Simulation summary

compound & symmetry & system & method & remark & result \\
\hline
K2WCl6 & Fm-3m & - & GGA-PBE & doubtful & DOS near E_F (about ±0.4 eV) 0.771 states/eV per atom \\
hP12-tungsten diboride & P6_3/mmc, hexagonal & Ta atom occupying a W lattice site, 25% Ta & GGA-PBEsol & - & DOS near E_F (about ±0.4 eV) 0.262 states/eV per atom \\
Ru2ThB2 & Fddd, orthorhombic & - & r2SCAN+D3(BJ) & - & DOS near E_F (about ±0.4 eV) 0.319 states/eV per atom \\
SrMg3 & P63/mmc & - & LDA & doubtful & DOS near E_F (about ±0.4 eV) 0.652 states/eV per atom \\
LaIrSi3 & I4mm & Al substituting for Si (5-fold site), 6.67% Al & SCAN & - & DOS near E_F (about ±0.4 eV) 0.288 states/eV per atom \\
Al2Ga & P-3m1, trigonal & Ge atom occupying a Ga lattice site, 1 in 9 & rSCAN & doubtful & DOS near E_F (about ±0.4 eV) 0.282 states/eV per atom \\
TiY3O6 & P-62m, hexagonal & P atom occupying an O lattice site (next to 2 Ti), 16.7% P & r²SCAN & - & DOS near E_F (about ±0.4 eV) 0.001 states/eV per atom; cell spin magnetic moment 0.001 μ_B; maximum atom-resolved spin moment 0.000 μ_B \\
IrMo3O8 & R-3, rhombohedral & - & r²SCAN & - & DOS near E_F (about ±0.4 eV) 0.218 states/eV per atom; spin polarization ratio near the Fermi energy 85.28 %; maximum atom-resolved spin moment 1.081 μ_B \\
Al2Ru3W3Si & P-6, hexagonal & - & r²SCAN & - & DOS near E_F (about ±0.4 eV) 0.703 states/eV per atom \\
CsCl-type SiRu & - & Hf atom occupying a Si lattice site, 1 in 16 & GGA-PBEsol & - & DOS near E_F (about ±0.4 eV) 0.177 states/eV per atom \\
Pt3IrMo4 & Pmm2, orthorhombic & Ta atom occupying a Mo lattice site (site 4 of 4), 12.5% Ta & LDA & doubtful: the average over energy may be far from the value at the Fermi level itself, and can even change the other way & DOS near E_F (about ±0.4 eV) 0.620 states/eV per atom \\
TiNbS4 & P-6m2, hexagonal & neutral antisite Ti on the Nb sublattice, 24-atom cell & GGA-PBE & - & DOS near E_F (about ±0.4 eV) 0.500 states/eV per atom \\
Hf2S (dihafnium sulfide) & P6_3/mmc, hexagonal & - & WC & doubtful & DOS near E_F (about ±0.4 eV) 0.435 states/eV per atom \\
BaMo6S8 & R-3 & Bi substituting for Mo, 16.7% Bi & GGA-PBEsol & - & DOS near E_F (about ±0.4 eV) 0.443 states/eV per atom \\
MoTaCN & P-6m2, hexagonal & P atom occupying a N lattice site, 1 in 8 & r²SCAN & - & DOS near E_F (about ±0.4 eV) 0.498 states/eV per atom \\
W2Ti3Si3 & P6_3/mcm, hexagonal & - & PW91 & doubtful: the average over energy may be far from the value at the Fermi level itself, and can even change the other way & DOS near E_F (about ±0.4 eV) 0.689 states/eV per atom \\
Ni2CoSi6 & Fmmm, orthorhombic & - & LAK & - & DOS near E_F (about ±0.4 eV) 0.125 states/eV per atom \\
Pt3TeS3Se2 & Cm, monoclinic & - & GGA-PBE & doubtful & DOS near E_F (about ±0.4 eV) 0.236 states/eV per atom \\
Cu2Sr2SiGe & Pmm2, orthorhombic & - & GGA-PBEsol & - & DOS near E_F (about ±0.4 eV) 0.552 states/eV per atom \\
Ni2B (dinickel boride) & I4/mcm, tetragonal & Cu atom occupying a Ni lattice site, 1 in 16 & LDA & - & DOS near E_F (about ±0.4 eV) 0.574 states/eV per atom \\
AgAuPd2 & P2/m, monoclinic & Zn atom occupying a Pd lattice site (next to 2 Ag, 4 Au and 6 Pd), 1 in 16 & GGA-PBEsol & - & DOS near E_F (about ±0.4 eV) 0.516 states/eV per atom \\
NiCuAl3 & P3m1 & Fe substituting for Ni (site 3 of 3), 1 in 9 & r²SCAN & - & DOS near E_F (about ±0.4 eV) 0.204 states/eV per atom \\
PbMgCSe & R3m, rhombohedral & neutral antisite C on the Se sublattice, 28-atom cell & PBE+D3(BJ) & - & DOS near E_F (about ±0.4 eV) 0.338 states/eV per atom \\
SnGe6Si & P3m1, trigonal & - & LDA & - & DOS near E_F (about ±0.4 eV) 0.081 states/eV per atom \\